Simulation summary

crystal; space group; case; theory; remark; result
(101̄0) tantalum heminitride surface; P3̄m1; 10.8 Å slab; PET-OMat-S (machine-learned potential); -; surface energy 2.69 J/m²
(100) gallium orthophosphate surface; I4̄; 4.9 Å slab; GGA-PBEsol; -; ionization potential 8.24 eV
CaMg; -; (11-20) film, about 7 Å thick ({110} on the underlying cubic axes); WC; -; density of states within about 0.2 eV of the Fermi level 0.987 states/eV per atom
AgO; P42/mmc; neutral C interstitial, 32-atom cell, O-rich; MACE-MPA-0 (machine-learned potential); -; defect formation energy 0.08 eV
GaIn₃Se₅S; P1; -; LDA; -; energy of mixing from In3GaS6 and In3GaSe6 in the R3 structure 3.305 meV/atom
(101) thallium monoselenide surface; I4/mcm; 5.2 Å slab; LDA; -; ionization potential 4.75 eV
wurtzite magnesium telluride; P6₃mc; P_Te defect, 1/18 substitution; GGA-PBEsol; -; "lattice constant a 4.535 Å; lattice constant c 7.375 Å; mean distance from the doped site to its 4 nearest neighbours 2.487 Å; change in volume per atom -1.725 %"
HfO2; -; sheet; GGA-PBE; -; ionization potential 7.88 eV
(0001) hexagonal europium sesquioxide surface; -; 11.9 Å slab; SevenNet-0 (machine-learned potential); -; surface energy 0.52 J/m²
MoW₃S₂Se₆; Cm; -; rev-vdW-DF2; -; "lattice constant a 26.41 Å; lattice constant b 3.268 Å; lattice constant c 5.661 Å"
WTaS₂Se₂; P6̄m2; Bi_Se defect, 1/8 substitution; optB88-vdW; doubtful: the cells may differ in a second way, such as a distortion that only some of them made, so their differences needn't come from the stated change; density of states within about 0.4 eV of the Fermi level 0.461 states/eV per atom
(010) SnSiO₄ surface; Cmmm; 12.9 Å slab; PBE0@PBE; -; theoretical smallest direct gap 4.087 eV
Sn₅Si₇ (tin silicide); P3m1; V_Sn× defect (site 5 of 5), periodic cell with 36 atoms; GGA-PBE; doubtful; "net spin moment of the cell 0.225 μB; largest spin moment on one atom 0.013 μB"
Cd₆TeSSe₄; Cm; -; MACE-MPA-0 (machine-learned potential); -; "shear modulus (Hill average) 13.57 GPa; Young's modulus (Hill average) 36.55 GPa; highest zone-centre vibration of the computed cell 242.7 cm⁻¹; energy of mixing from Cd3SSe2 and Cd3TeSe2 in the Cmc21 structure 1.939 meV/atom; Poisson's ratio (Hill average) 0.346; longitudinal speed of sound in a polycrystal 3.333 km/s"
VNbSe₄ (vanadium niobium selenide); P6̄m2; -; LDA; -; "density of states within about 0.4 eV of the Fermi level 0.685 states/eV per atom; spin polarisation near the Fermi level -8.38 %; largest spin moment on one atom 0.629 μB"
Fe; -; (110) film, about 11 Å thick, with Pd for the outermost Fe; GGA-PBEsol; doubtful; net moment 0.69 μB per atom
W₄S₃Se₃Te₂; P3m1; Sb_Te defect (site 1 of 2), 1/6 substitution; r2SCANh; -; "theoretical gap between filled and empty levels 0.164 eV; largest spin moment on one atom 0.111 μB"
ω-zirconium; P6/mmm; V_Zr× defect (14-fold site), pure-element reservoirs, 36-atom supercell; PET-OMAD-S (machine-learned potential); -; defect formation energy 2.59 eV
ZrSiN₂F₂; -; (010) surface slab, thickness: approx. 7 Å, indexing: ordered cell, substitution: H for outermost F; HSE06@PBE; -; theoretical smallest direct gap 3.990 eV
InGa₄AlP₆ (indium gallium aluminum phosphide); P3m1; Ti_Ga defect (site 1 of 4), 1/12 substitution; PBE0; -; "net spin moment of the cell 1 μB; largest spin moment on one atom 0.869 μB"
hafnium disulphide; -; Sb_S defect in a sheet, x_Sb = 7.14%; GGA-PBEsol; -; work function 5.79 eV
scheelite-type KO₄I; -; V_K× defect, periodic cell with 24 atoms; revPBE+D3(BJ); -; "theoretical widest gap near the Fermi level 2.522 eV; theoretical gap between filled and empty levels 0.000 eV"
Cd₂AsBr; R3m; -; PBE+D3(BJ); doubtful; "elastic constant C44 4.03 GPa; Poisson's ratio (Hill average) 0.431"
1T-HfSe2; P-3m1; sheet, 2 layers; PBE+D3(BJ); -; electron affinity 5.03 eV